Q: What does PET-OMat-S+D3(BJ) (machine-learned potential) give for Ba3 O4 Pt1 in No. 139 (-1% isotropic strain within the (001) plane) (remark: without LO-TO splitting)?
A: The maximum zone-center phonon frequency (no LO-TO splitting) is 638 cm-1.

Q: What does PBEsol give for ordered Al0.2Ga0.8As in No. 160?
A: The formation enthalpy is -0.3 eV atom⁻¹.

Task: estimate the PBEsol result for Be1 Se2 Te2 Zn3 in No. 25 (1.5 GPa).
Answer: static dielectric constant ε0 10

Q: What does r²SCAN+D3(BJ) give for KSrHgP in F-43m?
A: The atomic volume is 28 Å³ per atom.

Task: estimate the PBEsol result for BaLaAg2Sb2 in P-3m1.
Answer: electrical resistivity at 300 K 97 uOhm cm

Q: What does HSE06 give for As1 O1 Sc1 Zn1 in No. 166 (using the YZnAsO cell parameters)?
A: The calculated Eg (direct) is 0.967 eV.

Q: What does HSE06 give for Al1 Cu1 Ir1 Pd1 in No. 216 (+0.5% uniaxial deformation along [110])?
A: The atomic volume is 13 Å³ per atom.

Q: What does PBEsol give for B1 Ga1 P2 in No. 160 (+1% isotropic strain within the (0001) plane)?
A: The calculated bandgap is 0.4 eV.

Q: What does PBEsol give for TiNb3B4 in Cm?
A: The D(E) averaged from about 0.2 eV below to about 0.2 eV above EF is 0.280 states/eV per atom.

Task: estimate the HSE06 result for Na2 Rb1 S6 Sc3 in No. 8 (using the RbNa2Sc3Se6 cell parameters) (remark: doubtful: a control may not isolate what it is meant to, or may not be quite as described; without LO-TO splitting).
Answer: maximum zone-center phonon frequency (no LO-TO splitting) 318 cm-1

Task: estimate the r²SCAN+SOC result for C1 N2 Ta6 in No. 149.
Answer: D(E) averaged from about 0.2 eV below to about 0.2 eV above EF 0.290 states/eV per atom

Task: estimate the r²SCAN result for ordered AgGaS1.5Te0.5 in No. 5 (+3% isotropic strain within the (001) plane) (remark: without LO-TO splitting).
Answer: maximum zone-center phonon frequency (no LO-TO splitting) 322 cm-1